According to optB88-vdW, a neutral missing Cu atom (site 3 of 3) in RuCu$_3$Al$_8$ in C222, No. 21 (36 atoms/cell) has a density of states within about 0.4 eV of the Fermi level of 0.418 states/eV per atom.